Calculated properties

[rev-vdW-DF2] SiH2N(C(CH3)(NCH3))(CH3) on the NiSi(111) surface terminated by both Ni and Si: N-Si bond length within the adsorbate = 1.90 Å, Si-H bond length within the adsorbate = 1.50 Å
[HSE06] α-quartz SiO2 (space group P3_221), Na_i diffusion, path: the lowest for long-range travel along one line, charge +1 (remark: not checked against measurements): migration barrier = 0.05 eV, migration volume (positive if pressure raises the barrier) = 1.0 Å³, slope of the migration barrier with tensile biaxial strain in the (001) plane = -3 meV/%, slope of the migration barrier with tensile strain under uniaxial stress along [100] (minimum over orientations) = -25 meV/%, slope of the migration barrier with tensile strain under uniaxial stress along [100] (maximum over orientations) = 11 meV/%